Simulation summary

Compound	Symmetry	Case	Functional	Result
NaLiN$_2$O$_6$	R$\bar{3}$, rhombohedral	Li-site Zn, 1/4 substitution	PBE	lattice constant a 4.912 Å; c 16.44 Å; avg. dopant–NN distance (6 neighbors) 2.151 Å; volume change per atom 0.112 %
CdPbSSe	R3m	-	PBEsol	lattice constant a 4.076 Å; c 19.92 Å; theoretical density 7.486 g/cm^3; mean nearest-neighbour (NN) spacing 2.815 Å; minimum interatomic distance 2.732 Å
K$_6$Si$_2$O$_7$	P2$_1$/c, monoclinic	-	r2SCAN	lattice constant a 6.443 Å; b-axis lattice constant 8.879 Å; c 10.86 Å
Cd$_5$S$_4$Se	R3m, rhombohedral	-	r2SCAN	lattice constant a 4.191 Å; c 51.37 Å
Li$_2$Mg$_3$As$_2$S	P4/mmm, tetragonal	As-site Ge, 1/8 substitution	PBE	lattice constant a 3.860 Å; c 9.809 Å; avg. dopant–NN distance (9 neighbors) 2.799 Å; volume change per atom 0.483 %
In6P4SbAs	Pm	-	PBEsol	lattice constant a 7.375 Å; b-axis lattice constant 4.253 Å; c 10.43 Å
Nb$_4$Se$_7$Te	P3m1, trigonal	-	PBE+D3(BJ)	lattice constant a 3.447 Å; c 24.81 Å
NiSi	-	(100) film, about 8 Å thick	PBEsol	lattice constant a 3.375 Å; b-axis lattice constant 5.507 Å; mean nearest-neighbour (NN) spacing 2.262 Å; vertical distance between the top and bottom atoms 6.619 Å